{"compound": "Al(CH3)2Cl* → Al(CH3)Cl* + CH3* on PF3-precovered (2.9 nm⁻²) Al/Ir-terminated IrAl(110)", "system": "surface cell area 1.02 nm²", "method": "RPBE//rev-vdW-DF2", "remark": "the saddle has no imaginary mode on a rigid slab", "transition-state level on the energy profile, with the gas-phase reactant as zero [eV]": 0.22}
{"compound": "GaN", "space_group": "P63mc", "system": "recoiling N atom, wurtzite structure, bonded to 4 Ga, 192-atom cell at 0 K, kicked along [0.11 0.08 -0.19 -1], 10° from pointing at a bonded neighbour, on a line that passes 0.3 Å from the Ga atom 1.9 Å ahead, one trajectory after a recoil of 32.6 eV", "method": "r²SCAN molecular dynamics", "E_pot(t = 26.51 fs) − E_pot(perfect crystal) [eV]": 14.81, "E_pot(t = 39.06 fs) − E_pot(perfect crystal) [eV]": 21.16, "E_pot(t = 59.01 fs) − E_pot(perfect crystal) [eV]": 19.27, "E_pot(t = 88.12 fs) − E_pot(perfect crystal) [eV]": 24.90, "E_pot(t = 129.72 fs) − E_pot(perfect crystal) [eV]": 19.71, "E_pot(t = 196.61 fs) − E_pot(perfect crystal) [eV]": 17.90}
{"compound": "boron nitride (BN)", "space_group": "#216", "system": "Pd interstitial (Pd_i)", "method": "r2SCAN", "remark": "the spin is unsure; a lower state may be missing", "unpaired electron count at charge +3": 1, "unpaired electron count at charge +2": 0.0, "unpaired electron count at charge 0": 0.0, "unpaired electron count at charge -2": 0.0, "Pd local moment for q = +3 (PAW sphere) [μ_B]": 0.07}
{"compound": "an extra N atom in amorphous W36Si14N50", "system": "in one cell, at the most stable site, with nearby atoms Si 1.69, Si 1.74, W 2.15, W 2.30 Å away, without zero-point energy", "method": "r2SCAN", "remark": "not checked against measurements; the glass itself settled at a site, which makes this unsure; a learned potential made the glass", "energy of solution per solute atom at the most favorable site with respect to gas-phase N2 [eV]": -1.24}
{"compound": "unsupported (100) nanosheet comprising 8 cationic layers of t-ZrO2 (P42/nmc)", "system": "orientation given for a 3.6 × 3.6 × 5.2 Å bulk cell, excess oxygen bound as peroxide, 3 O per 37 Å² cell on each surface", "method": "r²SCAN+rVV10", "remark": "not checked against measurements; it may have no barrier to the lower form; only metastable", "⟨q_Bader⟩ of cations in cation layer 7 (numbered from the higher-E_vac side) [e]": 2.66, "⟨q_Bader⟩ of cations in cation layer 8 (numbered from the higher-E_vac side) [e]": 2.63}
{"compound": "intermediate formed in water when HF cleaves the Si-N bond of Si(OH)3-NH2 (cluster model of Si3N4)", "system": "no further explicit waters, etchant at 1 mol/L, associative path; at this point: adduct", "method": "B3LYP-D4/C-PCM", "Si–N(leaving group) distance [Å]": 1.953, "Si–F bond distance (new bond) [Å]": 1.711, "new bond–leaving group bond angle [°]": 180}
{"compound": "alpha-cristobalite SiO2 (101) surface carrying 4.9 × 10¹⁴ single silanols/cm²", "system": "band of the C-C stretch of CH3 bonded to C (mixed with the rock of CH3 bonded to C; the higher in wavenumber of 2 such; one mode per cell) at the reacting site before the step O-Hf(NEtMe)(OH)2* + H2O → O-Hf(OH)3* + HNEtMe (earlier: Hf(NEtMe)4 binds at O-H and loses NEtMe as HNEtMe, then H2O replaces the grafted group's NEtMe with OH, releasing HNEtMe (twice)), cell area 1.6 nm²", "method": "PBEsol", "remark": "not checked against measurements; rough, from few k-points", "total in-plane IR intensity per cell (both components added) [km/mol]": 2.4}
{"compound": "polar orthorhombic (Pca21) ZrO2 with Ti on 12.5% of the cation sites", "system": "(001) film at 0% biaxial strain, one quasi-random Zr28Ti4O64 cell, uniform polarization reversal with the polar and spacer layers swapping roles", "method": "r2SCAN", "remark": "the same calculation in r2SCAN+rVV10 missed its lab check; real films switch at far lower fields", "forward intrinsic coercive field (maximum-slope estimate from the switching path) [MV/cm]": 5.9, "theoretical intrinsic coercivity from the steepest slope of the polarization-reversal path, backward [MV/cm]": 5.2}
{"compound": "three-N-backbonded Ga dangling bond plus NH2 near the interface between SiO2 and the polar faces of GaN", "system": "Ga-face GaN(0001)/SiO2, interface no. 1, 0.7 Å on the GaN side", "method": "HISS", "remark": "one site in one model; shallow levels aren't counted; a lower structure may be missing; the passivant also bonds to other atoms; its depth differs with its charge", "thermodynamically stable charge state for E_F at the GaN valence band maximum [e]": 2, "q (E_F at GaN CBM) [e]": 0.00}
{"compound": "amorphous In-Zn oxide (In:Zn = 1:5)", "system": "Zn atom (bonded to 5 O at 2.01 to 2.16 Å), defect-free, quenched sample 4", "method": "LAK on r²SCAN geometries", "remark": "such values missed their lab check; a learned potential made the glass", "QCC C_Q for Zn-67 [MHz]": 20.5}
{"compound": "Mg-doped (11-22)[1-100] symmetric tilt grain boundary in hcp Ru", "system": "solute in place of Ru, solute density per area 1.06 nm⁻²", "method": "PBEsol + Landauer transport", "remark": "the same calculation in r2SCAN missed its lab check on pure metals' clean boundaries; may not be converged", "solute-induced increase in specific grain boundary resistance [fΩ m²]": 0.095, "specific resistance (resistance × area) [fΩ m²]": 0.488, "mean electron reflection probability [%]": 44.9, "Landauer conductance per unit cross-sectional area [×10¹⁵ S/m²]": 0.9208}
{"compound": "Pd on Ni's site in amorphous Ni50Ta50", "system": "mean over sites", "method": "r2SCAN", "remark": "this method missed its lab check; a learned potential made the glass; only 2 sites gave a value; sites were chosen for an easy hop of the host's atom", "difference in vacancy-mediated diffusion activation energy from Ni self-diffusion, taken as barrier difference less vacancy binding energy [eV]": -0.21}
{"compound": "MgZn7Se8", "space_group": "#216", "system": "Ta substituting for Zn (Ta_Zn), chemically ordered alloy, 4b site, 4 Se neighbors, mean bond length 2.47 Å", "method": "r2SCAN", "Bader charge of the Ta atom in charge state +3 [e]": 1.91, "Bader charge of the Ta atom in charge state +2 [e]": 1.74, "Bader charge of the Ta atom in charge state +1 [e]": 1.51}
{"compound": "Sn(NMe2)4 adsorbed on fluorinated rutile SnO2(110), with 4.7 terminal F and 4.7 bridging F per nm²", "system": "coverage 0.78 per nm², intact", "method": "r²SCAN+rVV10", "remark": "not checked against measurements; the gap nearly closes, so it's sensitive to the cell and method; depends on the slab's thickness; at best metastable, as a reacted form is lower in r2SCAN+rVV10", "binding energy to the surface (negative if bound) [eV]": -1.97}
{"compound": "Fe dissolved interstitially in amorphous silicon nitride SiN:H with 20% H", "system": "charge +2, Fermi level at the gap centre, ⟨lowest-energy site⟩ averaged over the simulation cells", "method": "r2SCAN", "remark": "not checked against measurements; the glass is a bond-switching model; the guest binds to a flaw of the glass in some cells", "insertion energy relative to bulk Fe [eV]": 3.08, "solution energy relative to an isolated Fe atom [eV]": -1.55}
{"compound": "amorphous In-Ga-Zn-O (In:Ga:Zn = 2:1:2)", "system": "Ga atom (bonded to 4 O at 1.84 to 1.93 Å), defect-free quenched configuration #5", "method": "r²SCAN with semicore states", "remark": "such values missed their lab check; a learned potential made the glass", "⁷¹Ga quadrupole coupling C_Q (eQV_zz/h) [MHz]": 19.6}
{"compound": "Ga-Zn-O in the amorphous phase (Ga:Zn at. ratio 2:1)", "system": "Zn atom (bonded to 4 O; to 5 O without the defect; 2.41 Å from the defect) at an O vacancy (charge +2; the missing O was bonded to 2 Ga and 2 Zn; nearest metals Ga at 2.1 Å, Ga at 2.3 Å, Zn at 2.4 Å, Zn at 2.7 Å and Ga at 3.6 Å)", "method": "r2SCAN", "remark": "not checked against measurements; a learned potential made the glass; without the cell's charged background, about 0.2 eV higher per unit of positive charge; with the core hole its sign may differ", "initial-state ΔBE(Zn 1s) vs. the Zn mean in the defect-free film [eV]": 0.51, "initial-state chemical shift of the Zn 1s XPS binding energy from the same atom's defect-free value [eV]": 0.39}
{"compound": "hydroxylated wurtzite ZnO(0001) with 5.6 bridging OH/nm²", "system": "reaction O-InMe(dmp)* + H2O → O-In(OH)(dmp)* + CH4 (co-reactant's ligand exchange; following O-H* + InMe2(dmp) → O-InMe(dmp)* + CH4; the grafted In is bonded to one O and one OH of the surface; dmp = 3-dimethylaminopropyl), 1.08 nm² surface cell", "method": "r²SCAN+rVV10", "remark": "other bonds change too; the polar slab has an unscreened field; the reference surface relaxed to a lower form", "formed In-O bond length in the final state (FS) [Å]": 2.10, "formed H-O bond length in the final state (FS) [Å]": 0.97}
{"compound": "Sb_2/β-Si3N4(0001) (bare surface)", "system": "lowest-energy isomer identified, without surface reaction", "method": "HSE06+D3(BJ)//r²SCAN+rVV10", "remark": "the same calculation in r2SCAN+rVV10 missed its lab check; the surface is metastable, as it has a lower form", "average adatom–adatom binding energy per atom of the cluster, isolated-adatom reference (positive = attractive) [eV]": 0.76, "binding energy of one atom to the rest of the adsorbed cluster, relative to an isolated adatom (positive if bound) [eV]": 1.52, "energy released per atom on forming the adsorbed cluster from free gas-phase atoms (positive if exothermic) [eV]": 4.00}
{"compound": "In-Ga-O in the amorphous phase (In:Ga at. ratio 1:5)", "system": "Ga atom (bonded to 5 O; 3.46 Å from the defect) at interstitial H (charge -1; as a hydroxyl; nearest metals Ga at 2.3 Å, Ga at 2.7 Å, Ga at 2.7 Å, Ga at 2.7 Å and In at 2.8 Å)", "method": "r2SCAN", "remark": "such values missed their lab check; a learned potential made the glass; metals trap two of the electrons, and in HSE06 such forms are almost never as stable as charge +1; includes a lasting rearrangement of the glass", "⁷¹Ga quadrupole coupling C_Q (eQV_zz/h) [MHz]": 25.4, "quadrupolar asymmetry parameter η_Q": 0.50}
{"compound": "bilayer of GaSe-type GaInSe2 (Se-In-Ga-Se from the bottom) on GaSe-type GaInSe2 (Se-Ga-In-Se from the bottom) sliding from AbbA BccB to AbbA CaaC stacking", "system": "stacking order: bottom → top, anions: uppercase", "method": "LDA", "remark": "not checked against measurements", "FK-model line energy of a shear stacking boundary [eV/nm]": 0.655, "tensile-type domain boundary energy (Frenkel-Kontorova) [eV/nm]": 1.079, "tensile domain wall width (Frenkel-Kontorova model) [nm]": 6.33}
{"compound": "argon segregated at the Mo(110)∥TiN(001) coincidence interface", "system": "substituting on the most compressed Mo site, one solute atom per 0.84 nm², matched at 12:10 surface cells, rotated by 26.2°, TiN strained by -1.9% and -4.1%", "method": "r2SCAN", "remark": "not checked against measurements; an idealized interface, with no sites tried inside the TiN", "energy of the segregated solute minus that of the solute on a substitutional site in bulk Mo [eV]": -1.09}
{"compound": "reaction Mo(N(CH3)2)4* → Mo(N(CH3)2)3* + N(CH3)2* on Si-terminated tetragonal MoSi2(112) precovered with 19.4 Mo per nm²", "system": "surface cell area 1.65 nm²", "method": "rev-vdW-DF2", "remark": "this method missed its lab check on clean surfaces' barriers", "barrier height from the adsorbed reactant to the transition state [eV]": 0.27, "transition-state level on the energy profile, with the gas-phase reactant as zero [eV]": -4.85}
{"compound": "a-In-Al-Zn-O (In:Al:Zn = 3:1:2) containing an H_i defect", "system": "charge +1 (hydroxyl), O–Zn bond lengths 1.99 and 2.06 Å, O–In 2.35 Å, H to next O 1.92 Å", "method": "r2SCAN", "remark": "a learned potential made the glass; this method's wavenumbers just missed their lab check", "harmonic wavenumber of the O–H stretching mode [cm⁻¹]": 3351, "O–H bond length [Å]": 0.984, "net atomic charge of H from Bader analysis [e]": 0.60}